We ran r²SCAN+rVV10 on a (001) slab of Sn₂RbBr₅ (I4/mcm) (terminated by half a layer of Sn₂Br over 2 Br) and found that its change in distance of the outermost Sn atoms from the slab midplane on relaxation is -0.20 Å and its change in distance of the outermost Br atoms from the slab midplane on relaxation is 0.71 Å. We ran r2SCAN meta-GGA on a (100) slab of CoNbB₂ (Pnma) (terminated by half a layer of Co over Nb, B, B, B, B, Nb, 2 Co and Nb) and found that its change in distance of the outermost Co atoms from the slab midplane on relaxation is -0.02 Å. We ran r²SCAN+rVV10 on the (0001) surface of TeSe2 (R-3m) (ending in Se over Te) and found that its change in distance of the outermost Se atoms from the slab midplane on relaxation is -0.01 Å. When a (101̄0) slab of InRhLa (P6̄2m) (terminated by La over Rh) is calculated with r2SCAN meta-GGA, the change in distance of the outermost La atoms from the slab midplane on relaxation is -0.20 Å. When a (101̄) slab of Hf₃ScS₆ (C2/m) (terminated by Hf3ScS6 over Hf3ScS6) is calculated with r2SCAN meta-GGA, the change in distance of the outermost Sc atoms from the slab midplane on relaxation is -0.14 Å and the change in distance of the outermost Hf atoms from the slab midplane on relaxation is -0.24 Å. We ran r²SCAN+rVV10 on a (110) slab of Ga₂Se₃ (I4₁md) (terminated by half a layer of Ga₂Se₂ over Se) and found that its change in distance of the outermost Se atoms from the slab midplane on relaxation is -0.14 Å and its change in distance of the outermost Ga atoms from the slab midplane on relaxation is -0.66 Å. We ran r2SCAN meta-GGA on a (001) slab of pyroxene-type GaBiO₃ (terminated by half a layer of O over Ga) and found that its change in distance of the outermost O atoms from the slab midplane on relaxation is -0.14 Å. When a (111) slab of ZnY₂Se₄ (Fd3̄m) (terminated by half a layer of Y over Zn) is calculated with r²SCAN+rVV10, the change in distance of the outermost Y atoms from the slab midplane on relaxation is -0.28 Å. When a (201) slab of Ni₃P₂ (C2/m) (terminated by Ni over P) is calculated with r2SCAN meta-GGA, the change in distance of the outermost Ni atoms from the slab midplane on relaxation is -0.47 Å. When the (100) surface of rutile GeO2 (P42/mnm) (ending in O over Ge) is calculated with r2SCAN meta-GGA, the change in distance of the outermost O atoms from the slab midplane on relaxation is 0.11 Å. When a (101̄1) slab of Ru₃W (P6₃/mmc) (terminated by WRu over 2 Ru) is calculated with r2SCAN meta-GGA, the change in distance of the outermost Ru atoms from the slab midplane on relaxation is -0.17 Å and the change in distance of the outermost W atoms from the slab midplane on relaxation is -0.26 Å. When a (110) slab of novgorodovaite (Ca₂(C₂O₄)Cl₂·2H₂O) (terminated by Ca over OH) is calculated with r2SCAN meta-GGA, the change in distance of the outermost Ca atoms from the slab midplane on relaxation is -0.29 Å. When a (101) slab of CeCo4B4-type Rh₄YB₄ (terminated by half a layer of Y over B) is calculated with r2SCAN meta-GGA, the change in distance of the outermost Y atoms from the slab midplane on relaxation is -0.16 Å. When a (100) slab of C1b SnPtMn (terminated by half a layer of Pt over MnSn) is calculated with r2SCAN meta-GGA, the change in distance of the outermost Pt atoms from the slab midplane on relaxation is -0.29 Å. We ran r2SCAN meta-GGA on the (11-1) surface of YOF (P21/c) (ending in F over O) and found that its change in distance of the outermost F atoms from the slab midplane on relaxation is -0.12 Å. We ran r²SCAN+rVV10 on a (101) slab of Ag₂BaSiSe₄ (I4̄2m) (terminated by half a layer of Ba over Se) and found that its change in distance of the outermost Ba atoms from the slab midplane on relaxation is -0.47 Å. We ran r2SCAN meta-GGA on a (111) slab of GaMn₃N (Pm3̄m) (terminated by half a layer of N over Mn₃Ga) and found that its change in distance of the outermost N atoms from the slab midplane on relaxation is -0.19 Å. We ran r2SCAN meta-GGA on a (010) slab of SnIn₂PdIr₂Y₃ (Amm2) (terminated by half a layer of YPdSn over In) and found that its change in distance of the outermost Pd atoms from the slab midplane on relaxation is -0.15 Å, its change in distance of the outermost Y atoms from the slab midplane on relaxation is -0.29 Å and its change in distance of the outermost Sn atoms from the slab midplane on relaxation is 0.15 Å. We ran r2SCAN meta-GGA on a (0001) slab of ZrNi₂Sb (P6₃/mmc) (terminated by half a layer of Sb over Ni) and found that its change in distance of the outermost Sb atoms from the slab midplane on relaxation is -0.01 Å. We ran r2SCAN meta-GGA on a (001) slab of BiLuO₃ (Pnma) (terminated by 2 O over O) and found that its change in distance of the outermost O atoms from the slab midplane on relaxation is -0.16 Å. We ran r²SCAN+U on a (100) slab of Fe₃Si₂O₈ (P2₁/c) (terminated by O over FeSiO₂) and found that its change in distance of the outermost O atoms from the slab midplane on relaxation is -0.06 Å. When a (130) slab of InNaK₂Sb₂ (Cmce) (terminated by K over Sb, K, NaIn, Sb, K and Sb) is calculated with r²SCAN+rVV10, the change in distance of the outermost K atoms from the slab midplane on relaxation is -0.05 Å. We ran r2SCAN meta-GGA on a (101̄1) slab of Ir₃Mo (P6₃/mmc) (terminated by MoIr over 2 Ir) and found that its change in distance of the outermost Mo atoms from the slab midplane on relaxation is -0.20 Å and its change in distance of the outermost Ir atoms from the slab midplane on relaxation is -0.15 Å. When a (010) slab of olivine MgLiAsO₄ (terminated by half a layer of Li over O) is calculated with r2SCAN meta-GGA, the change in distance of the outermost Li atoms from the slab midplane on relaxation is -0.08 Å.